First-principles data

| crystal | symmetry | case | functional | remark | trapping energy [eV] |
|---|---|---|---|---|---|
| Ca₃Al₂As₄ | C2/c | excess electron self-trapped as a small polaron | DFT (r2SCAN) | no self-trapped carrier was found | 0.00 |